Simulation summary

Task: estimate the r2SCAN + T-matrix and Boltzmann transport result for a substitutional beryllium impurity at the aluminum site in zinc-blende aluminum phosphide (net charge -1 per defect, number density 1 x 10^20/cm^3, scattering by free charge carriers excluded) (remark: this method missed its lab check on dopants that give free carriers; the defect's scattering is probably a little low).
Answer: mean phonon-defect scattering rate τ⁻¹ at a frequency of 1 THz 0.017 ns⁻¹, mean phonon-defect scattering rate τ⁻¹ at a frequency of 1.5 THz 0.097 ns⁻¹, mean phonon-defect scattering rate τ⁻¹ at a frequency of 2 THz 0.35 ns⁻¹, mean phonon-defect scattering rate τ⁻¹ at a frequency of 3 THz 2.6 ns⁻¹, mean phonon-defect scattering rate τ⁻¹ at a frequency of 4 THz 14 ns⁻¹ and mean phonon-defect scattering rate τ⁻¹ at a frequency of 6 THz 54 ns⁻¹

Q: What does r2SCAN on HSE06 geometries give for a substitutional germanium impurity at the silicon site adjacent to an oxygen interstitial in alpha-quartz silica (#154) (charge +2, spin 1, about C1 symmetry, nucleus: O with 2 Si at 1.62 Å, 2.93 Å from the atom with the most spin)?
A: The e²qQ/h for ¹⁷O is -5.04 MHz and the Voronoi spin population of the atom is 0.010 electrons.

Q: What does HSE06 on r2SCAN geometries give for an O atom (bonded to 1 In and 2 Ga; 3.73 Å from the defect) at an O vacancy holding two H (charge 0; as two H on metals; the missing O was bonded to 2 In, 1 Ga and 1 Zn; nearest metals In at 2.0 Å, Ga at 2.3 Å, In at 2.5 Å, Zn at 2.5 Å and Zn at 3.4 Å) in amorphous InGaZnO4 of low density (4.75 g/cm³) (remark: such values missed their lab check; a learned potential made the glass)?
A: The C_Q(¹⁷O) is 5.05 MHz.

Task: estimate the hybrid DFT (HSE06) result for one N atom replacing one O atom in amorphous In-Ga-Zn oxide (In:Ga:Zn atomic ratio 10:1:1) (O site, d(O–In) = 2.15, 2.15, 2.21, 2.21 Å in the pristine structure) (remark: a learned potential made the glass; not checked against measurements, and a related check on crystals missed; one site in one model).
Answer: ε(-1/+1) − E$_{v}$ 1.08 eV

Q: What does r2SCAN+rVV10//rev-vdW-DF2 give for SiCl$_{3}$N(CH$_{3}$)$_{2}$* → N(CH$_{3}$)$_{2}$* + SiCl$_{3}$* on Si-terminated NbSi$_{2}$(10$\bar{1}$2) (remark: the same calculation in rev-vdW-DF2 missed its lab check)?
A: The forward activation barrier from the adsorbed reactant is 1.34 eV and the transition-state level on the energy profile, with the gas-phase reactant as zero is 0.61 eV.

Q: What does B2GP-PLYP-D3(BJ)//ωB97X-D3(BJ) give for dissociative ionization of gaseous GaClI into GaCl + I⁺ + 2 e⁻ by electron impact (remark: not checked against measurements)?
A: The thermodynamic energy threshold E$_{thr}$ at 0 K is 11.21 eV.

Q: What does r2SCAN+rVV10 give for an M-phase (P21/c) HfO$_{2}$ (100) film with 6 layers of metal ions and vacuum on both sides (lattice relaxed parallel to the surface, original as-cut areas, both faces bare) (remark: not checked against measurements)?
A: The mean metal–ligand bond distance ⟨d⟩ in metal layer 1 numbered from the surface and averaged over the two faces is 2.074 Å, the mean metal–ligand bond distance ⟨d⟩ in metal layer 2 numbered from the surface and averaged over the two faces is 2.120 Å and the mean metal–ligand bond distance ⟨d⟩ in metal layer 3 numbered from the surface and averaged over the two faces is 2.124 Å.

Task: estimate the PBE0-D3(BJ)/SMD//B3LYP-D4 with no outer waters result for the aqueous conversion of [In(C2H8N2)(OH)(H2O)3]²⁺ (octahedral, singlet, ligand bound by 2 amine N) to [In(C2H8N2)(OH)(H2O)2]²⁺ (trigonal bipyramidal, singlet, ligand bound by 2 amine N) (balanced by liquid water; ligand, in any protonation state: ethylenediamine) (remark: not checked against measurements).
Answer: Gibbs energy change under standard-state conditions at 25 °C 16.4 kJ/mol